Q: What does HSE06+D3(BJ)//r²SCAN+rVV10 give for the W_2 cluster on α-cristobalite SiO$_{2}$(101) (4.9 Si-H/nm²) (most stable configuration found, no reaction with the surface) (remark: the same calculation in r2SCAN+rVV10 missed its lab check; rests on an intact structure that is metastable against reacting with the surface)?
A: The E$_{b}$/n relative to isolated adatoms (positive = attractive) is 1.70 eV, the adatom detachment energy (one atom, final state an isolated adatom) is 3.39 eV and the per-atom atomisation energy of the adsorbed cluster into gas-phase atoms, leaving the clean slab is 2.22 eV.

Q: What does r²SCAN ΔSCF on r²SCAN+rVV10 geometries give for a Cl atom (bonded to Si, and to Hf of the surface; accepting an H bond from O) of intact adsorbed SiMe3Cl on hydroxylated m-HfO$_{2}$($\bar{1}$11) surface with terminal OH, bridging OH and H$_{2}$O coverages of 2.3, 2.3 and 2.3 nm⁻² (θ = 0.76 nm⁻²) (remark: its lab check passed, but had no case like this)?
A: The binding energy E$_{b}$ of the chlorine 2p3/2 level with respect to the vacuum level of the surface without adsorbates (calibrated to one measured line) is 205.00 eV.